formula  case  theory  remark  result
amorphous InGaZnO4 (cooled at 270 K/ps)  24 Zn atoms, defect-free, quenched sample 8  r2SCAN with semicore states  such values missed their lab check; a learned potential made the glass  mean absolute C_Q(⁶⁷Zn) (all sites) 27.4 MHz; magnitude of the ⁶⁷Zn quadrupole coupling constant C_Q averaged over the 19 atoms with 4 O nearest neighbors 27.5 MHz; magnitude of the ⁶⁷Zn quadrupole coupling constant C_Q averaged over the 4 atoms with 5 O nearest neighbors 21.6 MHz
amorphous In-Ga-Zn-O (In:Ga:Zn = 3:1:2)  24 Zn atoms, non-defective cell, melt-quench realization 7  r2SCAN with semicore states  such values missed their lab check; a learned potential made the glass  mean absolute C_Q(⁶⁷Zn) (all sites) 21.6 MHz; magnitude of the ⁶⁷Zn quadrupole coupling constant C_Q averaged over the 18 atoms with 4 O nearest neighbors 20.6 MHz; magnitude of the ⁶⁷Zn quadrupole coupling constant C_Q averaged over the 5 atoms with 5 O nearest neighbors 19.6 MHz
amorphous In-Ga-Zn oxide (In:Ga:Zn = 1:3:2)  defect-free  r2SCAN with semicore states  such values missed their lab check; a learned potential made the glass  mean size of the quadrupole coupling C_Q of ⁶⁷Zn (highest of 6 quenched samples) 24.4 MHz; scatter (1σ) of the mean size of the quadrupole coupling C_Q of ⁶⁷Zn (over 6 quenched samples) 1.3 MHz; mean size of the quadrupole coupling C_Q of ⁷¹Ga (mean over 6 quenched samples) 17.5 MHz; mean size of the quadrupole coupling C_Q of ⁷¹Ga (lowest of 6 quenched samples) 15.6 MHz; mean size of the quadrupole coupling C_Q of ⁷¹Ga (highest of 6 quenched samples) 19.6 MHz; scatter (1σ) of the mean size of the quadrupole coupling C_Q of ⁷¹Ga (over 6 quenched samples) 1.4 MHz